DFT results

[transition-state theory on r2SCAN+rVV10] a-Si:H with 10 at.% H (H₁₂Si₁₀₈ model), reaction Si-H + HF → Si-F + H2 of one molecule with one Si-H bond, at one 1.49 Å bond picked for a low transition state, with the attacked Si bonded to H at 1.49, H at 1.49, Si at 2.30 and Si at 2.30 Å, and the leaving H to Si at 1.49 Å, the 1st of 2 such (remark: not checked against measurements; a learned potential made the glass; other bonds change too; some cells of the glass have a lower form; may be several orders of magnitude too high; the highest of 2 saddles; no tunnelling or back reaction): log10(r/s⁻¹) for the per-bond rate r at 25 °C and an equilibrium gas pressure of 1 bar = -10.0
[transition-state theory on r2SCAN+rVV10] non-crystalline MgSiO₃, reaction Si-O + NH3 → Si-NH2 + H-O of one molecule with one Si-O bond, at one 1.63 Å bond picked as typical, with the attacked Si bonded to 4 O, and the leaving O to 2 Si at an angle of 125° to the bond (remark: not checked against measurements; a learned potential made the glass; other bonds change too; may be several orders of magnitude too high; the search is unsure in glasses with a metal; rough, as the saddle's unstable mode wasn't resolved; no tunnelling or back reaction): log10(r/s⁻¹) for the per-bond rate r at 25 °C and an equilibrium gas pressure of 1 bar = -51.3
[transition-state theory on r2SCAN+rVV10] amorphous Al2O3, reaction Al-O + H2 → Al-H + H-O of one molecule with one Al-O bond, at one 1.83 Å bond picked as typical, with the attacked Al bonded to 5 O, and the leaving O to 3 Al at angles of 98° and 107° to the bond (remark: not checked against measurements; a learned potential made the glass; the search is unsure in glasses with a metal; no tunnelling or back reaction): log10(r/s⁻¹) for the per-bond rate r at 400 °C and an equilibrium gas pressure of 1 bar = -14.0, log10(r/s⁻¹) for the per-bond rate r at 900 °C and an equilibrium gas pressure of 1 bar = -5.3
[transition-state theory on r2SCAN+rVV10] non-crystalline HfAl₂O₅, reaction Hf-O + H2O → Hf-OH + H-O of one molecule with one Hf-O bond, at one 2.07 Å bond picked for a low transition state, with the attacked Hf bonded to 7 O, and the leaving O to 2 Al and 1 Hf at angles of 103° and 104° to the bond (remark: not checked against measurements; a learned potential made the glass; other bonds change too; may be several orders of magnitude too high; the search is unsure in glasses with a metal; the attacked bond doesn't fully break; includes a lasting rearrangement of the glass; no tunnelling or back reaction): log10(r/s⁻¹) for the per-bond rate r at 25 °C and an equilibrium gas pressure of 1 bar = 5.2
[transition-state theory on r2SCAN+rVV10] non-crystalline HfSiO₄, reaction Si-O + H2O → Si-OH + H-O of one molecule with one Si-O bond, at one 1.61 Å bond picked as typical, with the attacked Si bonded to 4 O, and the leaving O to 1 Si and 2 Hf at angles of 96° and 159° to the bond (remark: not checked against measurements; a learned potential made the glass; other bonds change too; may be several orders of magnitude too high; the search is unsure in glasses with a metal; rough, as the saddle's unstable mode wasn't resolved; the attacked bond doesn't fully break; no tunnelling or back reaction): log10(r/s⁻¹) for the per-bond rate r at 25 °C and an equilibrium gas pressure of 1 bar = -16.3